First-principles data

compound; symmetry; case; theory; remark; Bader charge of the B atom (defect charge +7) [e]; Bader charge of the B atom (defect charge +5) [e]; Bader charge of the B atom (defect charge +3) [e]
distorted-rutile NbO2; I41/a; B interstitial defect; r2SCAN; this charge state isn't settled; 2.42; 2.43; 2.42